First-principles data

La3NiBi in Pnma, (010) surface | DFT (r2SCAN) | surface energy γ: 0.8 J/m^2
CdAsP(0 1 1) surface in No. 24 | DFT (r2SCAN) | surface energy γ: 0.7 J/m^2
MgBe₂(PO₄)₂(0 0 1) surface in No. 15 | DFT (r2SCAN) | surface energy γ: 0.6 J/m^2
Hf₃Pt₃GaSn₂(0 0 1) surface in No. 44 | DFT (r2SCAN) | surface energy γ: 1.8 J/m^2
Hg in Fm-3m, (001) surface | r²SCAN+rVV10 | surface energy γ: 0.4 J/m^2
TaZn2Al in P4/mmm, (111) surface | DFT (r2SCAN) | surface energy γ: 1.9 J/m^2
K2GaAlTe4 in I-42m, (110) surface | r²SCAN+rVV10 (remark: may be polar) | surface energy γ: 0.8 J/m^2
Ta₃GaGe₄As(2 0 1̄) surface in No. 5 | DFT (r2SCAN) | surface energy γ: 1.4 J/m^2
C₁₂As₄N₁₂BrF₃₁(0 1 1̄) surface in No. 1 | r²SCAN+rVV10 | surface energy γ: 0.1 J/m^2
Y₂Al₂Si₂As(011̄5) surface in No. 166 | r²SCAN+rVV10 | surface energy γ: 1.0 J/m^2
Sr₃Nb₂O₇(1 0 3) surface in No. 139 | DFT (r2SCAN) | surface energy γ: 1.1 J/m^2
copper(I) perrhenate(1 0 0) surface in No. 63 | r²SCAN+U+rVV10 | surface energy γ: 0.4 J/m^2
Pa3GeSe2 in Immm, (130) surface | r²SCAN+D4 | surface energy γ: 1.1 J/m^2
Sr₃BeO₄(1 0 0) surface in No. 57 | r²SCAN+rVV10 | surface energy γ: 0.6 J/m^2
BaTbCuSeS₂(0 0 1) surface in No. 62 | DFT (r2SCAN) | surface energy γ: 0.6 J/m^2
AlGeVO₅(0 1 0) surface in No. 62 | DFT (r2SCAN) | surface energy γ: 0.8 J/m^2
Ca₂MgMoO₆(101̄4) surface in No. 146 | DFT (r2SCAN) | surface energy γ: 1.3 J/m^2
Cu₆Zn₇Al₄Se₁₆(1 1 2̄) surface in No. 1 | DFT (r2SCAN) | surface energy γ: 0.5 J/m^2
Hf8C4N3 in C2/m, (001) surface | r²SCAN+rVV10 | surface energy γ: 2.1 J/m^2
copper(I) nitrate(101̄4) surface in No. 167 | r²SCAN+U+rVV10 | surface energy γ: 0.4 J/m^2
K₄RuSb₃F₂₄(0 1 0) surface in No. 47 | DFT (r2SCAN) | surface energy γ: 0.2 J/m^2
TiRu₄Ga₅(112̄0) surface in No. 164 | DFT (r2SCAN) | surface energy γ: 1.5 J/m^2
BaCuGa in I41md, (105) surface | DFT (r2SCAN) | surface energy γ: 0.6 J/m^2
TaS₅(0 1 2) surface in No. 11 | r²SCAN+D4 | surface energy γ: 0.1 J/m^2
zirconium monotelluride(1 0 7) surface in No. 109 | r²SCAN+rVV10 | surface energy γ: 1.4 J/m^2
GeTe₃(101̄2) surface in No. 164 | r²SCAN+rVV10 (remark: perhaps lowered by a distortion) | surface energy γ: 0.3 J/m^2
KLa₂Te₃(101̄1) surface in No. 164 | r²SCAN+rVV10 | surface energy γ: 0.6 J/m^2
Ti₄ON₃(1 0 0) surface in No. 221 | DFT (r2SCAN) | surface energy γ: 1.4 J/m^2
Mg₂WMoN₄(2 1 0) surface in No. 57 | DFT (r2SCAN) | surface energy γ: 2.7 J/m^2
Y₂Hf₄Ga₃N₃(0 2 1) surface in No. 63 | DFT (r2SCAN) | surface energy γ: 1.7 J/m^2
Nb₃Ge₅As(1 3 1) surface in No. 5 | r²SCAN+rVV10 | surface energy γ: 1.6 J/m^2
AcCo2Si2 in P21/c, (100) surface, no spin | DFT (r2SCAN) | surface energy γ: 1.6 J/m^2